A substitutional titanium impurity at the hafnium site neighboring an oxygen monovacancy (Ti_Hf–V_O) in o-hafnium(IV) oxide (Pca21) (charge -2, spin 1, on the O site with 4 Hf at a mean 2.18 Å, about C1 symmetry, nucleus: Hf with 6 O at 2.03 to 2.23 Å, 3.72 Å from the atom with the most spin) was studied in DD-PBE0 on HSE06 geometries (remark: the electron may be partly the host's own), where its net spin on the atom (in its Voronoi cell) equals 0.021 electrons.